BO in Pnnm was studied in DFT-r2SCAN (remark: with a line 98% as strong at 530 cm⁻¹), where its position of the strongest Raman peak above 50 cm⁻¹ equals 1378 cm-1.